Relaxed structures from a DFT study of an As vacancy near the interface of HfO2 on GaAs(110)

They can include metastable forms and reference structures, such as a clean host or a free molecule. Learned potentials proposed many of the starting structures, and made any amorphous part.

A periodic cell (As47Ga48H4Hf39O78, charge +2, net moment 1 μB), relaxed in r2SCAN:
216
Lattice="11.3358 0 0 0 12.0234 0 -0.0142 0.5917 27.5038" pbc="T T T"
Ga 8.203 2.268 0.095
As 1.263 0.111 0.302
As 6.903 4.373 0.286
Ga 2.838 2.049 0.427
As 1.339 4.039 0.44
Ga 8.697 10.375 0.474
Ga 8.506 6.163 0.623
As 7.346 8.319 0.645
Ga 2.663 10.152 0.568
As 1.302 8.08 0.721
Ga 2.634 6.031 0.796
Ga 5.855 0.187 2.18
As 9.824 2.179 2.188
Ga 0.025 0.236 2.389
As 4.32 2.125 2.405
Ga 11.313 4.088 2.445
Ga 5.671 4.184 2.401
As 4.324 10.244 2.361
As 4.335 6.216 2.495
Ga 5.715 8.246 2.491
As 9.974 10.257 2.547
As 9.964 6.144 2.553
Ga 11.261 8.206 2.684
As 7.1 0.175 4.332
Ga 8.528 2.164 4.283
As 1.45 0.217 4.418
Ga 2.918 2.17 4.405
As 1.482 4.166 4.398
As 7.102 4.159 4.405
Ga 2.882 10.243 4.377
Ga 2.868 6.202 4.461
Ga 8.494 6.165 4.486
As 1.479 8.219 4.541
As 7.129 8.206 4.486
Ga 8.518 10.232 4.487
Ga 5.707 0.157 6.33
As 9.949 2.195 6.325
Ga 0.042 0.208 6.429
As 4.334 2.181 6.433
Ga 0.048 4.184 6.372
Ga 5.701 4.211 6.403
As 4.268 10.21 6.41
As 4.294 6.207 6.463
As 9.965 6.195 6.452
Ga 0.041 8.209 6.513
Ga 5.7 8.218 6.453
As 9.969 10.217 6.48
As 7.149 0.18 8.316
Ga 2.774 2.187 8.258
Ga 8.555 2.195 8.335
As 1.478 4.226 8.395
As 7.128 4.191 8.396
Ga 8.549 6.218 8.447
Ga 2.864 10.216 8.416
As 1.438 0.185 8.513
Ga 2.891 6.229 8.46
As 1.457 8.204 8.508
As 7.113 8.219 8.46
Ga 8.581 10.186 8.492
As 9.979 2.206 10.329
Ga 5.814 12.035 10.308
Ga 0.058 4.191 10.362
Ga 5.766 4.374 10.395
As 9.951 6.18 10.45
Ga 5.684 8.26 10.444
As 4.235 6.246 10.516
Ga 0.075 8.151 10.532
As 4.181 10.243 10.472
As 10.018 10.172 10.505
Ga 0.026 12.227 10.551
Ga 8.517 2.29 12.249
As 7.284 12.203 12.22
As 1.54 4.205 12.319
Ga 8.398 6.224 12.347
As 7.026 4.181 12.44
As 7.036 8.239 12.446
Ga 8.593 10.118 12.49
Ga 2.742 10.207 12.534
As 1.451 8.12 12.578
Ga 2.997 6.174 12.687
As 1.305 12.192 12.686
Ga 2.638 2.159 13.009
Ga 5.667 12.04 13.937
As 10.008 2.361 14.202
Ga 11.322 4.522 14.157
As 9.657 6.244 14.407
Ga 11.165 8.202 14.434
As 4.153 10.208 14.438
Ga 5.7 4.219 14.546
Ga 5.679 8.252 14.514
As 4.412 2.077 14.552
As 9.741 10.179 14.686
Ga 11.036 12.224 14.691
As 4.31 6.213 14.763
H 8.951 2.486 15.274
O 1.192 5.101 15.388
O 6.477 11.695 15.597
H 6.645 8.484 15.712
O 7.018 4.134 15.941
O 0.386 8.031 16.311
O 0.056 0.729 16.522
Hf 4.368 11.925 16.657
Hf 8.32 5.642 16.762
Hf 1.543 6.259 16.849
O 8.654 7.886 17.218
O 9.037 3.833 17.322
O 3.064 1.21 17.439
O 6.512 6.304 17.431
Hf 10.233 9.062 17.363
Hf 7.244 11.634 17.392
O 5.839 1.205 17.474
O 2.733 10.762 17.497
Hf 6.912 2.882 17.626
O 3.213 7.49 17.634
O 8.513 1.329 17.669
Hf 10.373 2.357 17.687
O 2.868 4.924 17.714
O 5.074 3.794 17.834
O 5.372 10.516 17.783
O 8.982 10.669 17.811
O 0.175 5.519 18.01
Hf 4.623 5.945 18.033
Hf 1.283 12.197 18.07
O 1.068 2.469 18.207
Hf 3.196 3.024 18.393
Hf 3.695 9.291 18.498
O 0.064 10.421 18.686
O 8.696 5.962 18.764
Hf 7.4 7.583 18.951
O 10.796 0.935 19.143
O 10.632 7.934 19.058
O 5.264 7.768 19.235
O 7.247 11.799 19.487
Hf 10.537 5.924 19.649
Hf 9.32 11.688 19.628
O 7.147 3.225 19.658
O 10.409 3.464 19.679
O 2.15 9.068 19.871
O 7.702 9.292 19.881
O 1.93 0.682 19.983
O 4.334 2.147 20.034
O 4.916 5.232 19.98
O 2.239 3.754 20.057
O 4.199 10.37 20.228
Hf 0.163 9.148 20.391
Hf 0.714 2.409 20.458
Hf 6.273 10.484 20.656
O 7.237 6.833 20.839
Hf 8.764 3.395 20.944
O 8.925 1.251 20.983
Hf 5.521 3.449 20.975
O 0.665 6.391 21.032
O 10.136 10.599 21.102
Hf 3.487 0.588 21.248
O 9.402 5.285 21.233
Hf 5.247 6.784 21.288
O 3.279 7.066 21.453
Hf 2.254 5.166 21.564
O 5.424 12.113 21.612
O 10.041 8.037 21.692
Hf 3.124 9.164 21.755
O 5.292 8.821 21.881
O 0.158 1.278 22.1
O 0.877 3.698 22.123
O 7.21 4.341 22.121
O 4.106 4.294 22.242
O 1.138 8.917 22.245
O 7.531 10.853 22.343
O 2.889 1.875 22.582
Hf 8.175 6.264 22.59
O 3.053 11.063 22.579
O 5.925 2.319 22.714
Hf 9.192 9.574 22.753
Hf 9.658 0.895 22.88
O 9.314 2.992 22.864
Hf 0.196 7.247 23.075
O 5.867 6.503 23.199
O 7.741 8.264 23.348
O 1.769 5.889 23.385
Hf 6.253 12.274 23.412
O 9.989 6.048 23.622
Hf 0.934 2.421 23.762
O 10.026 11.14 23.812
Hf 5.802 8.653 23.923
O 3.535 8.806 23.937
Hf 4.218 3.048 23.965
Hf 7.587 3.185 24.017
O 7.902 1.138 24.06
O 10.253 8.597 24.193
O 5.529 10.606 24.307
O 4.585 0.964 24.497
O 7.806 5.325 24.49
O 10.702 1.45 24.628
Hf 3.407 11.397 24.568
O 1.713 12.453 24.675
O 2.421 3.215 24.847
O 3.999 5.048 24.785
O 0.178 4.222 24.908
O 5.911 3.534 25.026
Hf 5.809 5.688 25.206
O 0.885 7.276 25.177
Hf 2.029 5.255 25.293
O 0.965 9.876 25.335
Hf 9.81 5.088 25.383
Hf 11.3 11.67 25.402
O 5.682 7.628 25.576
Hf 2.56 8.538 25.663
O 8.81 3.369 25.791
Hf 10.739 8.575 26.094
O 3.423 10.313 26.315
O 3.117 6.77 26.428
O 9.744 6.782 26.576
O 10.016 10.431 26.613
H 3.9 2.624 26.798
H 6.422 8.874 26.961
As 7.038 0.702 27.491

A periodic cell (As47Ga48H4Hf39O78, charge +3), relaxed in r2SCAN:
216
Lattice="11.3358 0 0 0 12.0234 0 -0.0142 0.5917 27.5038" pbc="T T T"
Ga 8.191 2.266 0.087
As 1.257 0.111 0.298
As 6.898 4.37 0.286
Ga 2.828 2.048 0.418
As 1.332 4.036 0.44
Ga 8.689 10.373 0.463
Ga 8.499 6.162 0.616
As 7.34 8.317 0.637
Ga 2.653 10.15 0.56
As 1.296 8.079 0.723
Ga 2.624 6.029 0.791
Ga 5.847 0.186 2.169
As 9.815 2.179 2.183
Ga 0.016 0.238 2.377
As 4.317 2.127 2.394
Ga 11.303 4.088 2.434
Ga 5.664 4.186 2.392
As 4.318 10.246 2.351
As 9.959 6.144 2.546
As 4.332 6.216 2.484
Ga 5.705 8.248 2.473
As 9.968 10.26 2.538
Ga 11.249 8.207 2.675
As 7.094 0.178 4.327
Ga 8.52 2.166 4.27
As 1.445 0.219 4.408
Ga 2.913 2.173 4.379
As 1.475 4.169 4.387
As 7.097 4.16 4.4
Ga 2.86 6.206 4.437
Ga 2.874 10.245 4.354
Ga 8.482 6.171 4.467
As 1.476 8.221 4.528
As 7.122 8.21 4.467
Ga 8.509 10.232 4.467
Ga 5.695 0.141 6.314
As 9.941 2.199 6.314
Ga 0.022 4.204 6.342
Ga 0.021 0.2 6.402
As 4.339 2.184 6.421
Ga 5.69 4.233 6.386
As 4.295 6.222 6.439
As 9.958 6.214 6.431
Ga 5.714 8.223 6.438
As 4.267 10.202 6.389
Ga 0.054 8.212 6.501
As 9.968 10.207 6.458
Ga 2.59 2.185 8.035
As 7.165 0.182 8.294
Ga 8.577 2.2 8.34
As 7.142 4.2 8.374
As 1.451 4.26 8.377
Ga 2.91 6.24 8.429
Ga 8.573 6.236 8.432
Ga 2.88 10.214 8.388
As 1.465 8.206 8.506
As 7.118 8.226 8.454
Ga 8.609 10.178 8.475
As 1.412 12.181 8.501
As 9.999 2.208 10.323
Ga 6.009 11.773 10.327
Ga 0.062 4.199 10.368
Ga 5.964 4.655 10.415
As 9.96 6.187 10.447
Ga 5.691 8.277 10.442
As 4.221 6.285 10.519
Ga 0.091 8.152 10.532
As 4.163 10.244 10.476
As 10.03 10.167 10.502
Ga 0.029 12.224 10.565
Ga 8.549 2.3 12.239
As 1.549 4.21 12.32
As 7.332 12.192 12.268
Ga 8.428 6.237 12.362
As 7.047 8.242 12.442
As 7.048 4.182 12.471
Ga 8.633 10.097 12.508
As 1.454 8.122 12.583
Ga 2.739 10.207 12.569
Ga 3 6.18 12.716
As 1.298 12.191 12.703
Ga 2.607 2.164 13.064
Ga 5.667 12.021 13.947
As 10.014 2.375 14.204
Ga -0.005 4.539 14.164
As 9.667 6.256 14.419
As 4.427 2.072 14.538
Ga 11.177 8.21 14.453
Ga 5.701 8.25 14.517
As 4.163 10.195 14.453
Ga 5.689 4.228 14.578
As 9.742 10.177 14.7
Ga 11.02 12.229 14.713
As 4.32 6.226 14.771
H 8.946 2.522 15.263
O 1.216 5.129 15.372
O 6.477 11.697 15.602
H 6.678 8.483 15.703
O 7.02 4.133 15.94
O 0.389 8.038 16.319
O 0.051 0.732 16.527
Hf 4.37 11.924 16.677
Hf 8.319 5.65 16.778
Hf 1.539 6.26 16.865
O 8.655 7.879 17.224
O 9.028 3.833 17.328
O 3.059 1.214 17.434
O 6.508 6.303 17.433
Hf 10.234 9.058 17.383
Hf 7.248 11.636 17.401
O 5.835 1.204 17.482
O 2.733 10.764 17.505
Hf 6.911 2.882 17.635
O 3.208 7.486 17.638
O 8.509 1.331 17.668
Hf 10.37 2.364 17.706
O 2.863 4.923 17.719
O 5.069 3.795 17.828
O 5.372 10.514 17.789
O 8.984 10.667 17.812
O 0.153 5.51 17.997
Hf 4.621 5.942 18.046
Hf 1.279 12.197 18.077
O 1.065 2.468 18.211
Hf 3.192 3.022 18.4
Hf 3.692 9.287 18.508
O 0.062 10.418 18.694
O 8.69 5.962 18.775
Hf 7.393 7.583 18.964
O 10.793 0.933 19.149
O 10.635 7.927 19.064
O 5.26 7.766 19.239
O 7.247 11.796 19.49
Hf 9.32 11.683 19.638
O 7.143 3.223 19.662
O 10.406 3.462 19.684
Hf 10.535 5.916 19.656
O 2.147 9.065 19.876
O 7.705 9.292 19.886
O 1.93 0.683 19.984
O 4.331 2.146 20.034
O 4.915 5.228 19.983
O 2.234 3.753 20.061
O 4.197 10.368 20.233
Hf 0.162 9.143 20.402
Hf 0.713 2.406 20.469
Hf 6.271 10.482 20.664
O 7.231 6.832 20.846
O 8.924 1.248 20.987
Hf 5.518 3.444 20.982
Hf 8.76 3.393 20.952
O 0.662 6.387 21.032
O 10.136 10.595 21.109
O 9.399 5.283 21.237
Hf 3.486 0.585 21.253
Hf 5.241 6.777 21.299
O 3.275 7.064 21.454
Hf 2.251 5.164 21.569
O 5.424 12.114 21.614
O 10.039 8.034 21.695
Hf 3.123 9.161 21.762
O 5.29 8.817 21.885
O 0.155 1.275 22.106
O 0.874 3.696 22.128
O 7.206 4.339 22.124
O 4.105 4.295 22.244
O 1.137 8.913 22.251
O 7.527 10.85 22.347
O 2.887 1.875 22.584
Hf 8.171 6.262 22.596
O 3.051 11.062 22.583
O 5.921 2.317 22.719
Hf 9.188 9.571 22.757
Hf 9.653 0.893 22.887
O 9.309 2.99 22.87
Hf 0.191 7.244 23.079
O 5.864 6.5 23.206
O 1.764 5.888 23.388
O 7.738 8.26 23.353
Hf 6.249 12.272 23.417
O 9.986 6.044 23.625
Hf 0.93 2.418 23.769
O 10.021 11.137 23.816
Hf 5.801 8.653 23.928
O 3.533 8.802 23.938
Hf 4.213 3.046 23.969
Hf 7.58 3.183 24.02
O 7.898 1.136 24.066
O 10.248 8.593 24.196
O 5.524 10.604 24.311
O 4.582 0.964 24.501
O 7.802 5.321 24.495
O 10.697 1.448 24.633
Hf 3.404 11.397 24.571
O 1.708 12.451 24.679
O 3.994 5.046 24.786
O 2.418 3.211 24.854
O 0.175 4.218 24.911
O 5.905 3.533 25.032
Hf 5.803 5.687 25.207
O 0.88 7.272 25.181
Hf 2.024 5.252 25.292
O 0.96 9.871 25.339
Hf 9.806 5.084 25.385
Hf 11.294 11.666 25.401
O 5.674 7.627 25.581
Hf 2.556 8.534 25.659
O 8.805 3.365 25.796
Hf 10.734 8.571 26.094
O 3.416 10.309 26.317
O 3.112 6.767 26.43
O 9.739 6.777 26.579
O 10.01 10.429 26.615
H 3.9 2.621 26.802
H 6.416 8.868 26.952
As 7.029 0.7 27.486

A periodic cell (As47Ga48H4Hf39O78, charge -1), relaxed in r2SCAN:
216
Lattice="11.3358 0 0 0 12.0234 0 -0.0142 0.5917 27.5038" pbc="T T T"
As 7.084 0.128 0.016
Ga 8.242 2.285 0.128
As 1.29 0.122 0.323
As 6.924 4.39 0.285
Ga 2.881 2.065 0.49
As 1.372 4.055 0.464
Ga 8.728 10.395 0.52
Ga 2.701 10.168 0.593
Ga 8.538 6.169 0.655
As 1.322 8.096 0.723
As 7.381 8.33 0.674
Ga 2.67 6.048 0.82
Ga 5.891 0.212 2.232
As 9.864 2.195 2.216
Ga 0.076 0.253 2.444
Ga 5.703 4.184 2.433
As 4.359 10.255 2.392
As 4.336 2.132 2.486
Ga 0.032 4.095 2.51
As 4.363 6.225 2.529
Ga 5.756 8.253 2.546
As 9.998 6.149 2.582
As 10.005 10.276 2.587
Ga 11.293 8.217 2.72
Ga 8.571 2.179 4.336
As 7.121 0.195 4.383
As 7.127 4.166 4.427
Ga 2.907 10.269 4.43
As 1.489 0.248 4.475
As 1.535 4.152 4.46
Ga 2.901 6.201 4.531
As 7.173 8.211 4.543
Ga 3.023 2.172 4.6
Ga 8.545 6.154 4.553
As 1.513 8.23 4.568
Ga 8.553 10.259 4.557
Ga 5.651 0.272 6.363
As 10.001 2.187 6.372
Ga 5.7 4.116 6.433
Ga 0.17 4.131 6.507
As 4.315 6.18 6.524
As 10.044 6.165 6.505
Ga 0.056 8.216 6.547
Ga 5.678 8.218 6.489
As 4.287 10.242 6.454
As 10.028 10.258 6.531
Ga 0.17 0.249 6.583
As 4.229 2.2 6.737
As 7.165 0.2 8.314
Ga 8.574 2.242 8.375
As 7.142 4.218 8.403
Ga 8.547 6.207 8.448
Ga 2.801 10.31 8.44
As 1.613 4.135 8.541
Ga 2.86 6.231 8.534
As 1.464 8.236 8.53
As 7.109 8.216 8.476
Ga 8.576 10.179 8.504
As 1.615 0.402 8.617
Ga 3.328 2.471 9.604
Ga 5.407 3.996 10.163
Ga 5.896 11.864 10.31
As 10.014 2.21 10.351
Ga 0.067 4.252 10.393
As 4.274 6.208 10.53
As 9.908 6.189 10.464
Ga 0.044 8.144 10.532
Ga 5.657 8.219 10.463
As 4.158 10.21 10.481
As 9.993 10.164 10.52
Ga 0.059 12.186 10.516
Ga 2.864 2.035 12.198
Ga 8.466 2.318 12.202
As 7.295 12.175 12.233
As 6.864 4.127 12.278
Ga 8.29 6.134 12.309
As 1.491 4.145 12.364
As 7.005 8.205 12.471
Ga 8.571 10.072 12.501
Ga 2.685 10.21 12.545
Ga 2.949 6.113 12.642
As 1.437 8.092 12.577
As 1.301 12.211 12.669
Ga 5.627 12.086 13.902
As 9.946 2.316 14.195
Ga 11.273 4.468 14.155
As 4.233 2.024 14.374
As 9.594 6.204 14.375
Ga 11.122 8.159 14.399
As 4.147 10.194 14.422
Ga 5.652 4.093 14.452
Ga 5.622 8.202 14.518
Ga 11.079 12.211 14.624
As 9.754 10.166 14.693
As 4.279 6.137 14.761
H 8.886 2.371 15.274
O 1.075 5.027 15.467
O 6.471 11.707 15.571
H 6.571 8.451 15.734
O 6.987 4.108 15.923
O 0.355 7.997 16.307
O 0.035 0.735 16.521
Hf 4.339 11.955 16.573
Hf 8.292 5.606 16.708
Hf 1.532 6.257 16.819
O 8.631 7.908 17.209
O 9.039 3.827 17.293
Hf 10.207 9.078 17.313
O 3.055 1.227 17.425
O 5.823 1.211 17.438
O 6.507 6.296 17.424
Hf 7.199 11.621 17.364
O 2.71 10.782 17.469
Hf 10.362 2.338 17.634
Hf 6.893 2.879 17.598
O 3.212 7.512 17.616
O 8.504 1.321 17.698
O 2.862 4.931 17.715
O 5.346 10.532 17.741
O 5.065 3.791 17.841
O 8.951 10.675 17.807
Hf 4.608 5.961 17.987
Hf 1.273 12.214 18.047
O 0.236 5.552 18.084
O 1.056 2.482 18.203
Hf 3.186 3.037 18.378
Hf 3.689 9.32 18.455
O 8.7 5.959 18.727
O 0.049 10.44 18.663
Hf 7.4 7.575 18.913
O 10.79 0.952 19.137
O 10.602 7.963 19.056
O 5.257 7.77 19.219
O 7.218 11.808 19.48
O 7.137 3.238 19.648
Hf 10.521 5.963 19.646
Hf 9.294 11.716 19.59
O 10.396 3.477 19.676
O 2.138 9.092 19.852
O 7.669 9.287 19.864
O 1.922 0.692 19.974
O 4.33 2.153 20.034
O 4.901 5.241 19.971
O 2.237 3.756 20.057
O 4.196 10.378 20.203
Hf 0.697 2.426 20.432
Hf 0.146 9.182 20.362
Hf 6.266 10.489 20.646
O 7.236 6.836 20.822
Hf 8.757 3.407 20.923
O 8.908 1.265 20.976
Hf 5.515 3.467 20.958
O 0.653 6.398 21.052
O 10.109 10.623 21.081
Hf 3.477 0.604 21.237
O 9.39 5.299 21.231
Hf 5.244 6.803 21.255
O 3.272 7.079 21.444
Hf 2.246 5.176 21.56
O 5.408 12.114 21.613
O 10.034 8.056 21.688
Hf 3.112 9.176 21.729
O 5.279 8.836 21.87
O 0.157 1.289 22.085
O 0.873 3.708 22.118
O 7.203 4.35 22.117
O 4.096 4.296 22.242
O 1.127 8.937 22.225
O 7.527 10.865 22.335
O 2.884 1.882 22.583
Hf 8.167 6.277 22.577
O 3.043 11.069 22.563
O 5.92 2.327 22.703
Hf 9.193 9.59 22.748
O 9.314 3.001 22.848
Hf 9.661 0.904 22.863
Hf 0.199 7.263 23.069
O 5.86 6.518 23.18
O 7.735 8.282 23.337
O 1.772 5.896 23.387
Hf 6.25 12.286 23.401
O 9.988 6.068 23.616
Hf 0.94 2.431 23.751
O 10.031 11.156 23.806
Hf 5.791 8.657 23.91
O 3.528 8.826 23.936
O 7.904 1.148 24.046
Hf 4.22 3.057 23.96
Hf 7.597 3.195 24.012
O 10.253 8.613 24.194
O 5.53 10.613 24.293
O 4.583 0.968 24.49
O 7.804 5.342 24.479
O 10.707 1.463 24.617
Hf 3.405 11.394 24.556
O 1.717 12.464 24.664
O 2.423 3.226 24.843
O 4.006 5.054 24.789
O 0.18 4.242 24.913
O 5.917 3.542 25.015
Hf 5.818 5.696 25.207
O 0.893 7.295 25.171
Hf 2.035 5.265 25.305
O 0.97 9.896 25.326
Hf 9.809 5.107 25.38
Hf 11.307 11.689 25.41
O 5.692 7.637 25.567
Hf 2.562 8.552 25.677
O 8.815 3.385 25.776
Hf 10.747 8.593 26.098
O 3.434 10.329 26.308
O 3.127 6.783 26.424
O 9.761 6.797 26.573
O 10.033 10.449 26.617
H 3.917 2.649 26.83
H 6.463 8.898 26.984

A periodic cell (As47Ga48H4Hf39O78, charge +3), relaxed in r2SCAN:
216
Lattice="11.3358 0 0 0 12.0234 0 -0.0142 0.5917 27.5038" pbc="T T T"
As 7.096 0.099 0.023
Ga 8.218 2.266 0.067
As 1.296 0.098 0.323
As 6.928 4.373 0.28
Ga 2.897 1.995 0.442
As 1.443 4.014 0.493
Ga 8.737 10.341 0.479
Ga 8.547 6.143 0.628
Ga 2.7 10.134 0.567
As 1.335 8.078 0.734
As 7.378 8.298 0.652
Ga 2.687 6.033 0.796
Ga 5.893 0.175 2.195
As 9.858 2.179 2.188
Ga 0.073 0.228 2.413
Ga 0.026 4.073 2.449
Ga 5.712 4.177 2.388
As 4.353 10.249 2.376
As 4.352 2.134 2.465
As 4.379 6.233 2.52
Ga 5.768 8.253 2.509
As 10.004 6.141 2.565
As 10.007 10.266 2.569
Ga 11.302 8.192 2.689
Ga 8.578 2.175 4.284
As 7.123 0.213 4.359
As 1.506 4.185 4.427
As 7.138 4.197 4.399
Ga 2.915 10.251 4.395
As 1.48 0.242 4.461
Ga 2.955 2.182 4.472
Ga 2.906 6.203 4.478
Ga 8.543 6.181 4.503
As 7.17 8.243 4.516
Ga 8.576 10.258 4.524
As 1.501 8.237 4.566
Ga 5.694 0.212 6.342
As 9.968 2.228 6.348
Ga 0.089 4.201 6.413
Ga 5.745 4.188 6.386
As 4.281 10.246 6.434
Ga 0.168 0.289 6.543
As 4.313 2.233 6.523
As 4.307 6.225 6.495
As 9.975 6.213 6.488
Ga 0.046 8.226 6.527
Ga 5.711 8.226 6.468
As 10.038 10.301 6.521
As 7.162 0.197 8.308
Ga 8.54 2.243 8.339
As 1.518 4.245 8.408
As 7.058 4.206 8.441
Ga 2.845 10.311 8.432
Ga 8.513 6.196 8.464
Ga 2.846 6.283 8.477
As 7.117 8.236 8.47
As 1.444 8.294 8.523
Ga 8.604 10.192 8.494
As 1.632 0.431 8.604
Ga 3.264 2.482 8.765
Ga 5.28 3.951 10.201
As 9.969 2.223 10.327
Ga 0.055 4.211 10.335
Ga 5.938 11.817 10.327
Ga 5.661 8.19 10.441
As 4.215 6.209 10.5
As 9.92 6.183 10.453
Ga 0.043 8.155 10.535
As 4.156 10.198 10.489
As 10.025 10.206 10.507
Ga 0.073 12.248 10.52
Ga 8.45 2.333 12.213
As 6.823 4.129 12.257
As 1.502 4.209 12.32
Ga 8.282 6.137 12.287
As 7.295 12.188 12.256
As 7.016 8.223 12.438
Ga 8.593 10.093 12.494
As 1.414 8.114 12.577
Ga 2.702 10.198 12.557
Ga 2.976 6.168 12.658
As 1.277 12.2 12.698
Ga 2.601 2.17 13.025
Ga 5.629 12.02 13.93
Ga 11.264 4.513 14.142
As 9.941 2.36 14.173
As 9.574 6.215 14.351
Ga 11.104 8.171 14.417
As 4.127 10.187 14.445
As 4.389 2.066 14.543
Ga 5.701 4.199 14.48
Ga 5.649 8.221 14.497
As 4.282 6.188 14.741
As 9.713 10.174 14.686
Ga 10.994 12.229 14.683
H 8.901 2.487 15.261
O 1.13 5.091 15.376
O 6.44 11.686 15.594
H 6.613 8.473 15.693
O 6.994 4.129 15.909
O 0.339 8.003 16.286
O 0.03 0.74 16.506
Hf 8.292 5.635 16.737
Hf 4.353 11.919 16.658
Hf 1.52 6.247 16.828
O 8.631 7.882 17.2
O 9.014 3.831 17.304
O 3.045 1.207 17.431
O 6.491 6.296 17.421
Hf 10.211 9.053 17.352
Hf 7.232 11.636 17.381
O 5.822 1.203 17.469
O 2.712 10.759 17.493
O 8.495 1.329 17.647
Hf 6.892 2.882 17.605
O 3.193 7.485 17.621
Hf 10.352 2.356 17.675
O 2.851 4.913 17.687
O 5.059 3.79 17.833
O 5.356 10.514 17.79
O 8.969 10.666 17.798
O 0.172 5.509 18.012
Hf 4.602 5.939 18.018
Hf 1.262 12.2 18.058
O 1.051 2.462 18.201
Hf 3.176 3.021 18.381
Hf 3.676 9.285 18.487
O 8.685 5.96 18.745
O 0.044 10.419 18.682
Hf 7.386 7.576 18.933
O 10.616 7.931 19.049
O 10.778 0.932 19.132
O 5.246 7.763 19.228
O 7.242 11.799 19.476
O 7.134 3.219 19.644
Hf 10.521 5.922 19.637
Hf 9.313 11.675 19.618
O 10.393 3.458 19.669
O 2.136 9.057 19.865
O 7.688 9.287 19.864
O 1.913 0.678 19.976
O 4.314 2.142 20.03
O 2.219 3.751 20.047
O 4.888 5.229 19.973
O 4.177 10.371 20.222
Hf 0.698 2.405 20.449
Hf 0.151 9.143 20.38
Hf 6.258 10.48 20.632
O 7.226 6.827 20.825
Hf 8.75 3.385 20.929
O 8.921 1.244 20.982
Hf 5.507 3.447 20.953
O 0.651 6.383 21.032
O 10.126 10.592 21.1
Hf 3.475 0.579 21.236
O 9.392 5.276 21.221
Hf 5.235 6.787 21.27
O 3.268 7.064 21.456
Hf 2.247 5.159 21.555
O 5.416 12.112 21.595
O 10.03 8.03 21.69
Hf 3.113 9.161 21.745
O 5.284 8.822 21.869
O 0.159 1.27 22.099
O 0.879 3.686 22.128
O 7.199 4.337 22.107
O 4.094 4.279 22.235
O 1.127 8.917 22.241
O 7.521 10.841 22.329
O 2.886 1.859 22.59
Hf 8.172 6.261 22.568
O 3.051 11.058 22.58
O 5.924 2.316 22.704
Hf 9.187 9.572 22.746
Hf 9.659 0.897 22.875
O 9.307 2.99 22.856
Hf 0.196 7.24 23.06
O 5.857 6.504 23.186
O 7.74 8.257 23.337
O 1.761 5.878 23.382
Hf 6.255 12.268 23.388
O 9.991 6.04 23.607
Hf 0.952 2.403 23.758
O 10.029 11.137 23.813
Hf 5.806 8.656 23.905
O 3.538 8.802 23.93
Hf 4.217 3.042 23.954
Hf 7.571 3.179 23.991
O 7.898 1.133 24.054
O 10.246 8.587 24.197
O 5.531 10.606 24.299
O 4.597 0.962 24.495
O 7.801 5.32 24.47
O 10.711 1.447 24.629
Hf 3.421 11.395 24.56
O 1.717 12.443 24.683
O 3.995 5.05 24.769
O 2.429 3.205 24.863
O 0.185 4.229 24.948
O 5.907 3.538 25.022
Hf 5.807 5.694 25.174
O 0.898 7.272 25.179
Hf 2.033 5.251 25.286
O 0.972 9.864 25.34
Hf 9.798 5.084 25.36
Hf 11.302 11.663 25.389
O 5.692 7.633 25.566
Hf 2.576 8.534 25.65
O 8.804 3.361 25.78
Hf 10.757 8.56 26.079
O 3.434 10.308 26.313
O 3.132 6.769 26.43
O 9.771 6.756 26.581
O 10.038 10.423 26.625
H 3.972 2.565 26.831
H 6.465 8.827 26.957
